Σ5 (310) symmetric tilt grain boundary in copper; LDA (SIESTA, unrelaxed, minimal basis); grain boundary specific resistivity: 0.1159 fΩ m²
Mo Σ3(112) grain boundary with S substituted at the loose site; LDA (SIESTA, on a learned potential's structure, single-ζ); grain boundary specific resistivity: 0.9682 fΩ m²
a Σ5(210) grain boundary in Cu with S for its tight atom; LDA (SIESTA, on a learned potential's structure, single-ζ); grain boundary specific resistivity: 0.8296 fΩ m²